* YPd4Si2 in P42/mnm, tetragonal, (1 1 1) surface plane: DFT (r2SCAN) vacuum work function 3.94 eV
* honeycomb layered Na3BiNi2O6, ion: O, by: vacancy, directions: 1: r²SCAN+U (on a learned potential's structures, which DFT didn't relax again where its forces were small, with any size correction from that potential's own relaxations) (remark: here with no correction for the supercell's size) V_O hopping barrier E_mig for the easiest percolating pathway 1.61 eV
* spinel CdAl2S4 in Fd-3m: DFT (r2SCAN) ρ 3.59 g/cc, energy relative to competing phases 23 meV atom⁻¹, atomisation energy per atom 4.00 eV/atom; vs experiment: density 3.65 g/cm³ (spinel, high-pressure phase, made at 4.5 GPa and 400 C, X-ray density)
* Zn7Pd(O2)8 in R-3, rhombohedral: DFT (r2SCAN) net magnetization 0.00 Bohr magnetons per atom
* A15 Nb3Ir, (2 2 1) surface plane: r²SCAN+rVV10 surface energy per unit area 3.23 J/m^2
* Sr3Al2P4 in C2/c, monoclinic: r²SCAN+rVV10 ρ 3.30 g/cc, energy relative to competing phases -50 meV atom⁻¹, atomisation energy per atom 4.25 eV/atom
* Sr3Ga3SbSi2O14 in P321: DFT (r2SCAN) ρ 4.80 g/cc, energy relative to competing phases -40 meV atom⁻¹, atomisation energy per atom 5.56 eV/atom
* ScRhAl5 in P4/mmm, tetragonal, (1 1 3) surface plane: DFT (r2SCAN) surface energy per unit area 1.63 J/m^2
* MgZr15Si16 in Cm: DFT (r2SCAN) formation energy from the elements -0.90 eV/atom
* Ba2O in R-3m, rhombohedral: r²SCAN+rVV10 (remark: the magnetic order is undecided) maximum local magnetic moment 0.04 μB, magnetisation μ0M 0.03 T, absolute value of the spin polarization at EF 38 %
* Mg2GeO4 (magnesium orthogermanate) in Imma, orthorhombic, (0 1 0) surface plane: r²SCAN+rVV10 ionization potential (semilocal DFT) 6.54 eV, electron affinity Eea calculated with a semilocal XC functional 2.75 eV
* ordered Mg0.5Zn0.5SnAs2 in I-4, tetragonal, (1 1 6) surface plane: DFT (r2SCAN) surface energy per unit area 0.73 J/m^2